Calculated properties

In-Zn-O in the amorphous phase (In:Zn at. ratio 1:3), Zn atom (bonded to 4 O; 2.98 Å from the defect) at an O vacancy (charge 0; the missing O was bonded to 2 In and 2 Zn; nearest metals In at 1.5 Å, In at 2.0 Å, Zn at 2.5 Å, Zn at 2.9 Å and Zn at 3.0 Å)
functional: HSE06 on r2SCAN geometries
remark: such values missed their lab check; a learned potential made the glass; includes a lasting rearrangement of the glass
⁶⁷Zn C_Q: 25.2 MHz

clean CoSi$_2$(111) surface with Si–Co–Si trilayer termination, Si atom (in Br2Si; bonded to 2 Br, and to Co and Si of the surface) of reacted SiBr4 (split into Br2Si (on Co and Si) and 2 × Br (on Co and Si)), at a coverage of 0.91/nm²
functional: r2SCAN ΔSCF on r2SCAN+rVV10 geometries
remark: not checked against measurements; other products may be lower
XPS chemical shift of Si 2p3/2 vs. Si bonded to 4 Br in SiBr$_4$(g) (adsorbate-free surface work function added): -3.81 eV
Si 2p3/2 binding-energy shift excluding final-state relaxation, with the pre-adsorption surface work function added (reference: Si bonded to 4 Br in gas-phase SiBr$_4$): -0.94 eV
final-state (FS) term of the Si 2p3/2 CLS (ref. Si bound to 4 Br in SiBr$_4$ gas, adsorbate-free surface WF added): -2.87 eV

c-HfO$_2$ (111) slab in vacuum (Fm-3m, 5 cation layers), 2 O replaced by NH on each surface per 44 Å² cell
functional: r2SCAN+rVV10
remark: not checked against measurements; the film left that phase as it relaxed, and what it became depends on the search; sensitive to the arrangement of H
abs. face-to-face vacuum-level offset: 0.00 eV

CoFe (Pm-3m), in tension along [111], other stresses relaxed
functional: RPBE
true stress σ at a tensile strain of 1%: 2.91 GPa
true stress σ at a tensile strain of 2.5%: 6.73 GPa
true stress σ at a tensile strain of 5%: 11.9 GPa
true stress σ at a tensile strain of 7.5%: 15.8 GPa
true stress σ at a tensile strain of 10%: 18.7 GPa
true stress σ at a tensile strain of 12.5%: 21.0 GPa

aqueous [Sc(C6H4O2)(H2O)4]⁺, octahedral, singlet, ligand bound by 2 phenolic O; ligand, in any protonation state: catecholate
functional: ωB97M-V/SMD//B3LYP-D4 with 12 explicit outer waters
combined IAO charge of all outer-sphere H2O molecules: 0.38 e

α-cristobalite SiO2(101) with 4.9 single silanols per nm², etch step (*O)2SiCl2 + HCl(g) → (*O)SiCl3 + *OH (HCl breaking the Si-O back bond; once the site has reacted with 1 HCl), 1.63 nm² cell
functional: HSE06-D3(BJ)//r2SCAN+rVV10 with a CCSD(T) cluster correction
remark: not checked against measurements
adsorption energy of the pre-reaction complex (negative if exothermic): -0.43 eV
reaction energy from separated reactants to product: 0.84 eV

amorphous indium gallium zinc oxide with an atomic ratio of In:Ga:Zn = 3:2:1, O atom (bonded to 3 In and 1 Zn at 2.02 to 2.26 Å), melt-quench model no. 7, without defects
functional: LAK on r2SCAN geometries
remark: such values missed their lab check; a learned potential made the glass
nuclear quadrupole coupling constant C_Q of ¹⁷O: 2.63 MHz

GaN(10-10), with one OH on each top Ga and one H on each top N, after adsorbing 6.1 HF per nm², 0.99 nm² cell
functional: HSE06//r2SCAN+rVV10
remark: a rebuilt layer, which a real surface needn't reach
ΔV$_{vac}$ relative to the unmodified surface, referenced to the bulk-like potential in the slab interior: -0.55 eV

Si(110) with an overlayer of SiO$_2$, O atom (bonded to 2 Si at 1.62 to 1.66 Å with an angle of 136°; 5.9 Å from the defect's centre; 0.2 Å into the amorphous SiO2 from the interface) at interstitial H (charge -1; 0.3 Å into the Si from the interface) in a stack
functional: HSE06 ΔSCF
remark: atoms' shifts narrowly missed their lab check; one small model of the interface
XPS binding-energy shift of O 1s from the same atom's defect-free value: -0.23 eV

MFM capacitor at V = 0 (film: Pca21 Hf$_{0.5}$Zr$_{0.5}$O$_2$ (111), both electrodes: Ru (0001)), 6 cation planes thick, ordered alloy, hcp Ru strained to fit the film, abrupt single-domain model, polarization counted from cubic fluorite, with Mo in place of all the outermost cations and 1 O added for each outermost cation at its top interface, polarized toward the top interface
functional: r2SCAN+rVV10
remark: the same calculation in HSE06 missed its lab check; rough, as the potential in the film isn't linear; the film became distorted at an interface
n-type SBH (polarization away from the interface): 2.00 eV
electron injection barrier at the electrode to which the polarization points: 2.34 eV
hole injection barrier at the electrode from which the polarization points away: 2.67 eV
φ$_{Bp}$ at the interface where P points from the film into the electrode: 2.34 eV

TiSi$_2$(001) (Strukturbericht C54, clean surface), surface Ti atom (bonded to 7 Si, and to N and Ti of the adsorbate; 0.2 Å above the adsorbate-free surface's top heavy atom) beside reacted Ti(NEtMe)4 (split into C9H24N3Ti (on Si and Ti) and C3H8N (on Ti)), at a coverage of 0.64/nm²
functional: r2SCAN ΔSCF on r2SCAN+rVV10 geometries
remark: its lab check passed, but had no case like this; the thin slab distorts; the surface is metastable, as it has a lower form; its calibration, in a metal, may not carry over; other products may be lower
Ti 2p3/2 binding energy (referenced to the Fermi level, calibrated to one measured line): 454.21 eV

H elimination from the amidinate complex Rh(Me-amd)(CO)$_2$* to Rh(CH$_3$NC(CH$_3$)NCH$_2$)(CO)$_2$* + H* on the Si-covered (10.2 per nm²) (111) face of rhodium, 1.57 nm² cell, Me-amd: N,N'-dimethylacetamidinate
functional: harmonic transition-state theory on r2SCAN+rVV10//rev-vdW-DF2
remark: the same calculation in rev-vdW-DF2 missed its lab check on clean surfaces' barriers; the surface itself rearranges; the slab's lower magnetic state isn't used; may be too fast, as any rise to the separated fragments isn't counted
log₁₀ of the forward rate constant k$_f$ (s⁻¹) at 200 °C: -2.5
log₁₀ of the forward rate constant k$_f$ (s⁻¹) at 300 °C: 0.2
log₁₀ of the forward rate constant k$_f$ (s⁻¹) at 400 °C: 2.1

amorphous InGaZnO4 (cooled at 3 K/ps), O atom (of those within 4 Å) whose 1s level changes most at an O vacancy (charge 0)
functional: r2SCAN with half a core hole
remark: such values missed their lab check; a learned potential made the glass; some sites may ionize in a larger cell; some sites include a lasting rearrangement of the glass
normalized first moment of the O K-edge XAS (528 to 548 eV, 1 eV broadening, aligned to the measured ZnO peak), averaged across the 5 sites with bonds to 1 In and 2 Ga: 539.11 eV
normalized first moment of the O K-edge absorption spectrum over 528–548 eV (1 eV broadening, calibrated to the measured ZnO peak, 6-site average for O bound to 1 In, 1 Ga and 1 Zn): 538.81 eV
O K-edge onset shift relative to the same atom without the defect, averaged over 31 sites: -0.46 eV
shift of the O K-edge absorption threshold with respect to the same atom in the absence of the defect, minimum across 31 sites: -1.18 eV
ΔE$_{onset}$ (O K-edge XAS, same atom with defect minus without, max over 31 sites): 0.14 eV
1σ width of the distribution of O K-edge absorption onset shifts over 31 sites: 0.34 eV

borosilicate glass (4 B : 15 Si) with a single Mg interstitial, +2 charge state, Fermi level at the middle of the gap, averaged over supercells using the most stable site in each
functional: DD-PBE0 on r2SCAN geometries
remark: not checked against measurements; the glass is a bond-switching model
E$_{sol}$ vs. isolated Mg atom: -2.62 eV

TaSi$_2$ (tantalum disilicide) (P6$_2$22), chlorine trapped by the tantalum vacancy, 5 Si and 1 Ta around the Cl atom, energy to form the vacancy counted, Cl$_2$ gas as the Cl source, removed Ta placed in a pure Ta reservoir
functional: RPBE on rescaled r2SCAN geometries
remark: not checked against measurements
E$_{sol}$ (no ZPE): 5.75 eV
ZPE-corrected solution energy (ZPE from r2SCAN): 5.78 eV

4H-carborundum, N at an interstitial site, 4H polytype, charge state -1
functional: r2SCAN + T-matrix
remark: not checked against measurements; the defect's scattering is probably a little low; a charged defect's resonance can depend on the cell's size
ν$_{res}$, lowest resonant scattering frequency of phonons, sharp or broad, from phase shifts: 4.9 THz